Calculated properties

rhombohedral La2ZnAl3 in No. 166 was studied in SCAN+rVV10, where its ΔEf equals -0.52 eV/atom.

Within r2SCAN-L, tetragonal Nb3Pt2 in No. 139 is found to have a ΔEf of -0.50 eV/atom.

RbSrBiBr6 in P312 was studied in DFT-LDA, where its ΔEf equals -1.71 eV/atom.

Within r2SCAN+rVV10, Tl3NbS4 in I-43m is found to have a ΔEf of -0.83 eV/atom.

Within rSCAN, Y4HfZrP6 in Cmmm (remark: doubtful: it includes the strain energy of another functional's geometry) is found to have a ΔEf of -1.72 eV/atom.

tetragonal NaYW2O8 in No. 82 was studied in DFT (PBEsol), where its ΔEf equals -2.57 eV/atom.

Within HSE06 hybrid DFT, tetragonal Ta3Au2 in No. 139 is found to have a ΔEf of -0.18 eV/atom.

HfV2C2 in Immm was studied in r2SCAN+SOC, where its ΔEf equals -0.79 eV/atom.

stannite-type Cu2HgGeTe4 was studied in BEEF-vdW, where its ΔEf equals -0.09 eV/atom.

tetragonal Hf3ScPd2Au6 in No. 107 was studied in vdW-DF-cx (remark: doubtful: it includes the strain energy of another functional's geometry), where its ΔEf equals -0.76 eV/atom.

Cd2HgCu2S5 in R3m was studied in GAM, where its ΔEf equals -0.12 eV/atom.

Within PET-OMat-S (machine-learned potential), trigonal NiAuPb2 in No. 164 is found to have a ΔEf of 0.00 eV/atom.

Within optB88-vdW, Sc4Ti2MgZnN2 in I4/mmm (remark: doubtful: it includes the strain energy of another functional's geometry) is found to have a ΔEf of -0.93 eV/atom.

Within r2SCAN+D4, Ga2SeS2 in Cm is found to have a ΔEf of -0.80 eV/atom.

Within HSE06 hybrid DFT, PNS in P32 (remark: doubtful: it includes the strain energy of another functional's geometry) is found to have a ΔEf of -0.06 eV/atom.

monoclinic Cs4HCl2Br in No. 10 was studied in r2SCAN+D4, where its ΔEf equals -1.73 eV/atom.

tetragonal RbMgBi in No. 129 was studied in PET-OMat-S (machine-learned potential), where its ΔEf equals -0.45 eV/atom.

Within r2SCAN+SOC, Li2PtS2 in Cmc21 is found to have a ΔEf of -1.04 eV/atom.

Within DFT (PBEsol), rhombohedral SrAgIn2 in No. 160 is found to have a ΔEf of -0.31 eV/atom.

rhombohedral Ca2Rh3Cu in No. 166 was studied in PET-OMat-S (machine-learned potential), where its ΔEf equals -0.37 eV/atom.

trigonal SrPbCu2As2 in No. 164 was studied in MS2 (remark: doubtful: it includes the strain energy of another functional's geometry), where its ΔEf equals -0.39 eV/atom.

Within HSE06 hybrid DFT, tetragonal ScGe2NbO8 in No. 82 is found to have a ΔEf of -2.46 eV/atom.

Within BLYP, tetragonal Y2AuIn in No. 123 (remark: doubtful: it includes the strain energy of another functional's geometry) is found to have a ΔEf of -0.68 eV/atom.

Within SOGGA, RuCuP in F-43m is found to have a ΔEf of -0.28 eV/atom.